Simulation summary

Task: estimate the r2SCAN result for RuCuO₄ (Cmmm).
Answer: total magnetic moment per atom 0.00 μB per atom

Task: estimate the r2SCAN result for RhYTe (F-43m).
Answer: total magnetic moment per atom 0.00 μB per atom